Computed values

(110)-oriented BiAsSe surface (space group Pnma), 3.5 Å film by DFT-r2SCAN -> mean distance to the nearest neighbour 2.560 Å, distance between the film's outermost nuclei 3.296 Å, shortest distance between two atoms 2.379 Å
(001)-oriented Y2Sc2CSn2 surface (space group I4/mmm), 15.5 Å film by DFT-r2SCAN -> mean distance to the nearest neighbour 2.571 Å, distance between the film's outermost nuclei 12.72 Å, shortest distance between two atoms 2.267 Å
BaAuGa2, thin film exposing the (11-20) face, about 9 Å thick (on the ordered crystal's own axes), with Cd for the outermost Ga by DFT-PBEsol -> mean distance to the nearest neighbour 2.790 Å, height between the outermost atoms 7.228 Å, distance from a replaced site to the nearest atom of the rest of the film 2.693 Å
(010)-oriented URuB4 surface (space group Cmmm), 9.3 Å film by DFT-r2SCAN -> mean distance to the nearest neighbour 1.986 Å, distance between the film's outermost nuclei 8.167 Å, shortest distance between two atoms 1.726 Å
(100)-oriented La2Y2Ge2O surface (space group I4/mmm), 6.8 Å film by DFT-r2SCAN -> mean distance to the nearest neighbour 2.690 Å, distance between the film's outermost nuclei 5.014 Å, shortest distance between two atoms 2.253 Å
(11-20)-oriented hexagonal C40 titanium disilicide surface, 6.2 Å film by DFT-r2SCAN -> mean distance to the nearest neighbour 2.528 Å, distance between the film's outermost nuclei 4.651 Å, shortest distance between two atoms 2.511 Å
AuAg5 (space group P-62m), (10-10) surface, 17.1 Å film by DFT-r2SCAN -> mean distance to the nearest neighbour 2.844 Å, distance between the film's outermost nuclei 15.73 Å, shortest distance between two atoms 2.793 Å
Ra2SrPo3 (space group P-3m1), (10-10) surface, 4.4 Å film by DFT-PBEsol -> mean distance to the nearest neighbour 3.363 Å, distance between the film's outermost nuclei 3.843 Å, shortest distance between two atoms 3.341 Å
(100)-oriented TiRh5Zn2 surface (space group I4/mmm), 5.9 Å film by DFT-r2SCAN -> mean distance to the nearest neighbour 2.568 Å, distance between the film's outermost nuclei 4.308 Å, shortest distance between two atoms 2.528 Å
BeZn2SSe2 (space group Imm2), (100) surface, 7.6 Å film by DFT-HSE06 -> mean distance to the nearest neighbour 2.245 Å, distance between the film's outermost nuclei 6.114 Å, shortest distance between two atoms 2.035 Å
Pb3S2I2, (110) film, about 12 Å thick (on the ordered crystal's own axes), with Ge for the outermost Pb by DFT-PBEsol -> mean distance to the nearest neighbour 2.721 Å, height between the outermost atoms 10.23 Å, distance from a replaced site to the nearest atom of the rest of the film 2.291 Å
(110)-oriented Y4HfN5 surface (space group I4/m), 10.7 Å film by DFT-r2SCAN -> mean distance to the nearest neighbour 2.270 Å, distance between the film's outermost nuclei 9.459 Å, shortest distance between two atoms 2.105 Å
(110)-oriented TiFeCoSn surface (space group F-43m), 8.5 Å film by DFT-r2SCAN (remark: doubtful) -> mean distance to the nearest neighbour 2.553 Å, distance between the film's outermost nuclei 6.871 Å, shortest distance between two atoms 2.418 Å
(10-11)-oriented Hf6Zn7 surface (space group R-3m), 8.8 Å film by DFT-r2SCAN -> mean distance to the nearest neighbour 2.700 Å, distance between the film's outermost nuclei 8.120 Å, shortest distance between two atoms 2.541 Å
tetragonal BiOCl (space group P4/nmm), sheet, 1 layer by r2SCAN+D3(BJ) -> mean distance to the nearest neighbour 2.560 Å, height between the outermost atoms 5.330 Å, lattice constant a 3.855 Å
(101)-oriented NaPoSe2 surface (space group I4_1/amd), 5.3 Å film by DFT-r2SCAN -> mean distance to the nearest neighbour 2.772 Å, distance between the film's outermost nuclei 3.893 Å, shortest distance between two atoms 2.646 Å
(010)-oriented Ga3Al3Sb2PAs3 surface (space group Cm), 6.1 Å film by DFT-HSE06 -> mean distance to the nearest neighbour 2.453 Å, distance between the film's outermost nuclei 4.838 Å, shortest distance between two atoms 2.393 Å
(10-10)-oriented LiGaPb2O6 surface (space group P-31m), 18.7 Å film by DFT-r2SCAN -> mean distance to the nearest neighbour 1.995 Å, distance between the film's outermost nuclei 17.71 Å, shortest distance between two atoms 1.890 Å
(110)-oriented MgRuCoSi surface (space group F-43m), 8.2 Å film by DFT-r2SCAN -> mean distance to the nearest neighbour 2.436 Å, distance between the film's outermost nuclei 7.304 Å, shortest distance between two atoms 2.378 Å
(010)-oriented NiCu2Sn4 surface (space group C2/m), 8.2 Å film by DFT-r2SCAN -> mean distance to the nearest neighbour 2.551 Å, distance between the film's outermost nuclei 6.441 Å, shortest distance between two atoms 2.512 Å
(100)-oriented Pd2Ni surface (space group I4/mmm), 4.1 Å film by DFT-r2SCAN -> mean distance to the nearest neighbour 2.454 Å, distance between the film's outermost nuclei 2.758 Å, shortest distance between two atoms 2.224 Å
Y6Al2O (space group Fm-3m), (111) surface, 5.5 Å film by DFT-r2SCAN -> mean distance to the nearest neighbour 2.579 Å, distance between the film's outermost nuclei 2.902 Å, shortest distance between two atoms 2.402 Å
ZrTiSi, thin film exposing the (001) face, about 7 Å thick (on the ordered crystal's own axes), with V for the outermost Zr by DFT-PBEsol -> mean distance to the nearest neighbour 2.643 Å, height between the outermost atoms 4.085 Å, distance from a replaced site to the nearest atom of the rest of the film 2.643 Å
(100)-oriented LaRuNiGa2 surface (space group P4/nmm), 8.7 Å film by DFT-r2SCAN -> mean distance to the nearest neighbour 2.506 Å, distance between the film's outermost nuclei 6.967 Å, shortest distance between two atoms 2.307 Å